First-principles data

According to r²SCAN+rVV10//rev-vdW-DF2, the elementary step HCHO* + * → HCO* + H* on Al$_3$Ta(110) with Al termination (remark: the same calculation in rev-vdW-DF2 missed its lab check) has a barrier height from the adsorbed reactant to the transition state of 1.06 eV and a saddle-point energy with respect to the gaseous reactant of -0.68 eV. At the optB88-vdW//rev-vdW-DF2 level, SiHOC(CH$_3$)(CHC(CH$_3$)(O))* → SiOC(CH$_3$)(CHC(CH$_3$)(O))* + H* on Ir(211) (remark: the same calculation in rev-vdW-DF2 missed its lab check) shows a barrier height from the adsorbed reactant to the transition state of 0.87 eV. At the RPBE//rev-vdW-DF2 level, MoF$_6$* → MoF$_5$* + F* on the Si-terminated tetragonal MoSi$_2$(112) surface (remark: the saddle is mainly another motion than the bond's breaking) shows a barrier height from the adsorbed reactant to the transition state of 0.40 eV and a saddle-point energy with respect to the gaseous reactant of -1.52 eV. According to rev-vdW-DF2, the reaction Ru(C6H6)(tmm)* → Ru(C6H6)* + tmm* on Ru(0001) (tmm: trimethylenemethane) (remark: this method missed its lab check; the path may rise further; only an estimate, as no saddle converged) has a barrier height from the adsorbed reactant to the transition state of 1.82 eV and a saddle-point energy with respect to the gaseous reactant of 0.08 eV. At the r²SCAN+rVV10//rev-vdW-DF2 level, cyclo[C(CH$_2$CH$_3$)(SiI$_2$)CHCHCHCH]* → EtCp* + SiI$_2$* on Si-terminated NiSi$_2$(111) (remark: the same calculation in rev-vdW-DF2 missed its lab check; a reactant or product has no intact minimum) shows a barrier height from the adsorbed reactant to the transition state of 1.08 eV. At the rev-vdW-DF2 level, the surface reaction CHNH$_2$_ads → NH$_2$_ads + CH_ads over Mo(321) (remark: this method missed its lab check) shows a barrier height from the adsorbed reactant to the transition state of 0.57 eV. At the r²SCAN+rVV10//rev-vdW-DF2 level, SiF$_3$N(CH$_3$)$_2$(ads) → N(CH$_3$)$_2$(ads) + SiF$_3$(ads) on PtSi(011) with Si termination, axes b < a < c (remark: the same calculation in rev-vdW-DF2 missed its lab check) shows a barrier height from the adsorbed reactant to the transition state of 0.33 eV and a saddle-point energy with respect to the gaseous reactant of -0.76 eV. According to RPBE//rev-vdW-DF2, the dissociation step CH$_2$C(C)NH$_2$(ad) → CH$_2$CC(ad) + NH$_2$(ad) on β-Mo$_2$N(001) with mixed Mo/N termination (remark: the program warned about an electronic state) has a barrier height from the adsorbed reactant to the transition state of 1.04 eV. At the RPBE//rev-vdW-DF2 level, the elementary step Al(CH$_3$)$_2$ClI* + * → Al(CH$_3$)$_2$I* + Cl* on Al$_3$Ti(110) with Al termination (remark: a lower path, on which other bonds change too, may exist) shows a barrier height from the adsorbed reactant to the transition state of 0.74 eV. According to rev-vdW-DF2, CNH(a) → NH(a) + C(a), Al$_3$Sc(111), Al/Sc termination (remark: this method missed its lab check) has a barrier height from the adsorbed reactant to the transition state of 0.31 eV. According to optB88-vdW//rev-vdW-DF2, the reaction Ti(C2H5)CpCl2* → Ti(C2H4)CpCl2* + H* on Al-terminated γ-TiAl(110) (remark: the same calculation in rev-vdW-DF2 missed its lab check; the barrier may be too low, as DFT didn't follow the whole path; the barrier may be far too high, as the path may not begin at the reactant's lowest pose) has a barrier height from the adsorbed reactant to the transition state of 0.99 eV. At the rev-vdW-DF2 level, the surface reaction CH$_4$(a) → CH$_3$(a) + H(a) on Rh(111) at a pre-existing CH$_3$ coverage of 7.9 nm⁻² (1.01 nm² surface supercell) (remark: this method missed its lab check on clean surfaces' barriers; the barrier may be too high, as the path starts above the reactants' lowest state; the layer rearranges into a higher form than its reference, and a lower one may exist; the search may have missed a lower arrangement of the layer) shows a barrier height from the adsorbed reactant to the transition state of 1.58 eV, a saddle-point energy with respect to the gaseous reactant of 1.46 eV and a ΔE$_{TS}$ relative to the clean surface (gas-phase reference for both) of 0.99 eV. At the optB88-vdW//rev-vdW-DF2 level, the dissociation of adsorbed CH$_3$NCH$_2$CH$_2$N into adsorbed CH$_2$NCH$_2$CH$_2$N and H on the Al/Ni-terminated NiAl(110) surface (remark: the same calculation in rev-vdW-DF2 missed its lab check) shows a barrier height from the adsorbed reactant to the transition state of 1.17 eV. At the optB88-vdW//rev-vdW-DF2 level, the SiCl$_2$F$_2$_ads → SiCl$_2$F_ads + F_ads step on the Ru/Si-terminated surface of CsCl-type RuSi(110) (remark: the same calculation in rev-vdW-DF2 missed its lab check; DFT didn't follow the whole path) shows a barrier height from the adsorbed reactant to the transition state of 0.86 eV and a saddle-point energy with respect to the gaseous reactant of 0.43 eV. According to r²SCAN+rVV10//rev-vdW-DF2, *N(CH$_3$)$_2$ → *CH$_3$NCH$_2$ + *H over W(110) (remark: the same calculation in rev-vdW-DF2 missed its lab check) has a barrier height from the adsorbed reactant to the transition state of 0.49 eV. According to RPBE//rev-vdW-DF2, cyclo[C(CH$_3$)CH$_2$CH$_2$CH$_2$CH]* → cyclo[C(CH$_3$)CH$_2$CH$_2$CHCH]* + H* on the Sc/Si-terminated ScSi(010) surface (axes c < a < b) (remark: the program warned about an electronic state; the reactant is unbound in this method, so this means little) has a barrier height from the adsorbed reactant to the transition state of 0.88 eV.